First-principles data

| Formula | System | Functional | Remark | Result |
|---|---|---|---|---|
| bilayer of GaSe-type In2SeTe (Se-In-In-Te from the bottom) in AbbA CbbC stacking | stacking written from the bottom layer up, anion sites capitalized | DFT-LDA | not checked against measurements | E_VBM − E_vac (top side) -5.208 eV; conduction-band minimum (CBM) measured from the upper-surface vacuum level -4.473 eV |
| bilayer of GaSe-type Ga2SSe (Se-Ga-Ga-S from the bottom) on HfS2 in AbC AbbA stacking | registry given bottom first, anions in caps, strained to a shared lattice constant a | DFT-LDA | not checked against measurements | E_VBM − E_vac (top side) -6.180 eV; conduction-band minimum (CBM) measured from the upper-surface vacuum level -5.549 eV |
| ZrSSe (S-Zr-Se from the bottom) on SnS₂ bilayer in AbC AbC stacking | registry given bottom first, anions in caps, strained to a shared lattice constant a | r2SCAN+rVV10 | not checked against measurements | Γ-point valence band edge referenced to the upper vacuum level -6.169 eV; projected weight of the highest-energy valence band state on layer 1 from the bottom 0.00 %; projected weight of the highest-energy valence band state on layer 2 from the bottom 100 %; CBM energy at the M point referenced to the top-surface vacuum level -5.361 eV; fraction of the CBM probability density in layer 1 from the bottom 43 %; fraction of the CBM probability density in layer 2 from the bottom 57 % |
| an antiparallel bilayer of CdI2-type ZnBr2 on SnSe2 in AbC AcB stacking | sites lettered from the bottom, anions in capitals, strained to a common lattice | HSE06 on r2SCAN+rVV10 geometries | not checked against measurements | VBM vs. upper vacuum level (at 0.24 of Γ→M) -6.360 eV; projected weight of the highest-energy valence band state on layer 1 from the bottom 100 %; projected weight of the highest-energy valence band state on layer 2 from the bottom 0.00 %; CBM energy at the M point referenced to the top-surface vacuum level -4.916 eV; fraction of the CBM probability density in layer 1 from the bottom 98 %; fraction of the CBM probability density in layer 2 from the bottom 2 % |
| heterobilayer of antiparallel GaSe-type AlSe stacked on SnS₂ in the AbC AccA configuration | registry given bottom first, anions in caps, strained to a shared lattice constant a | DFT-LDA | not checked against measurements | E_VBM − E_vac (top side) -5.989 eV; conduction-band minimum (CBM) measured from the upper-surface vacuum level -5.283 eV |
| a bilayer of α-In2Se3-type Ga2Te3 (fourfold side down) on α-In2Se3-type Ga2Te3 (fourfold side up) in AcBbA BaAcB stacking | sites lettered from the bottom, anions in capitals | rev-vdW-DF2 | not checked against measurements; rough, as the gap is nearly or fully closed; a layer's own planes slip at some shifts, so it may keep its form only by symmetry | E_VBM − E_vac (top side) -5.262 eV; conduction-band minimum (CBM) measured from the upper-surface vacuum level -5.158 eV |
| antiparallel bilayer of WGe2N4 in AbBcBbA CbBaBbC stacking | stacking written from the bottom layer up, anion sites capitalized | rev-vdW-DF2 with spin-orbit coupling | not checked against measurements | VBM relative to the vacuum level above (at 0.09 of the way from Γ to K) -5.486 eV; projected weight of the highest-energy valence band state on layer 1 from the bottom 50 %; projected weight of the highest-energy valence band state on layer 2 from the bottom 50 %; conduction band minimum at K relative to the top vacuum level -4.282 eV; fraction of the CBM probability density in layer 1 from the bottom 50 %; fraction of the CBM probability density in layer 2 from the bottom 50 % |
| bilayer of HfSSe (S-Hf-Se from the bottom) on HfSSe (Se-Hf-S from the bottom) in AcB AcB stacking | stacking written from the bottom layer up, anion sites capitalized | optB86b-vdW | not checked against measurements | E_VBM − E_vac (top side) -5.846 eV; conduction-band minimum (CBM) measured from the upper-surface vacuum level -5.219 eV |
| bilayer MgI₂ (parallel, AbC BcA stacking) | stacking written from the bottom layer up, anion sites capitalized | HSE06 on r2SCAN+rVV10 geometries | not checked against measurements | Γ-point valence band edge referenced to the upper vacuum level -7.030 eV; projected weight of the highest-energy valence band state on layer 1 from the bottom 50 %; projected weight of the highest-energy valence band state on layer 2 from the bottom 50 %; CBM energy at the M point referenced to the top-surface vacuum level -2.630 eV; fraction of the CBM probability density in layer 1 from the bottom 50 %; fraction of the CBM probability density in layer 2 from the bottom 50 % |
| bilayer of α-In2Se3-type Al2Se3 (fourfold side down) on α-In2Se3-type Al2Se3 (fourfold side up) in AcBbA BaAcB stacking | stacking written from the bottom layer up, anion sites capitalized | rev-vdW-DF2 with spin-orbit coupling | not checked against measurements | Γ-point valence band edge referenced to the upper vacuum level -6.571 eV; projected weight of the highest-energy valence band state on layer 1 from the bottom 50 %; projected weight of the highest-energy valence band state on layer 2 from the bottom 50 %; CBM energy at the M point referenced to the top-surface vacuum level -5.119 eV; fraction of the CBM probability density in layer 1 from the bottom 50 %; fraction of the CBM probability density in layer 2 from the bottom 50 % |
| Janus monolayer of SnS-type SiGeTe₂ with the SiTe half above and the GeTe half below | relaxed from a polar initial structure | PBEsol with spin-orbit coupling | not checked against measurements; another form is lower than the polar one | valence-band maximum (VBM) referenced to the upper vacuum level, located 0.74 of the way along Γ→X -3.885 eV; E_CBM at wave vector 0.85 × ΓY w.r.t. the vacuum above the top surface -3.503 eV |
| AbA BcB-stacked Janus bilayer WSSe (Se-W-S/S-W-Se) | ε_biaxial = -2%, registry given bottom first, anions in caps | HSE06 on r2SCAN+rVV10 geometries | not checked against measurements | Γ-point valence band edge referenced to the upper vacuum level -5.106 eV; projected weight of the highest-energy valence band state on layer 1 from the bottom 48 %; projected weight of the highest-energy valence band state on layer 2 from the bottom 52 %; E_CBM at wave vector 0.53 × ΓK w.r.t. the vacuum above the top surface -3.259 eV; fraction of the CBM probability density in layer 1 from the bottom 59 %; fraction of the CBM probability density in layer 2 from the bottom 41 % |
| single quintuple layer of AlInTe₃ in the α-In₂Se₃ type with Te-Al-Te-In-Te atomic sheets from the bottom | relaxed from polar initial positions, fourfold metal on the lower side, sixfold on the upper | PBEsol with spin-orbit coupling | not checked against measurements; another form is lower than the polar one | Γ-point valence band edge referenced to the upper vacuum level -5.122 eV; E_CBM − E_vac(top) at 0.95 of the way from Γ to M -4.734 eV |
| a parallel bilayer of CdI2-type ZnBr2 on ZrSe2 in AbC AbC stacking | sites lettered from the bottom, anions in capitals, strained to a common lattice | DFT-LDA | not checked against measurements | E_VBM − E_vac (top side) -5.459 eV; conduction-band minimum (CBM) measured from the upper-surface vacuum level -5.306 eV |
| AbbA BaaB Ga₂SeTe homobilayer of GaSe-type layers, sequence Te-Ga-Ga-Se / Se-Ga-Ga-Te from the bottom up | stacking written from the bottom layer up, anion sites capitalized | optB86b-vdW | not checked against measurements | E_VBM − E_vac (top side) -5.152 eV; conduction-band minimum (CBM) measured from the upper-surface vacuum level -4.117 eV |
| a bilayer of α-In2Se3-type In2S3 (fourfold side up) on α-In2Se3-type In2S3 (fourfold side down) in AbBcA BaCcB stacking | under a vertical pressure of 1 GPa, sites lettered from the bottom, anions in capitals | r2SCAN+rVV10 | not checked against measurements; a layer's own planes slip at some shifts, so it may keep its form only by symmetry | VBM relative to the vacuum level above (at 0.39 of the way from Γ to K) -5.563 eV; projected weight of the highest-energy valence band state on layer 1 from the bottom 50 %; projected weight of the highest-energy valence band state on layer 2 from the bottom 50 %; conduction band edge at Γ with respect to the vacuum level above the slab -4.225 eV; fraction of the CBM probability density in layer 1 from the bottom 52 %; fraction of the CBM probability density in layer 2 from the bottom 48 % |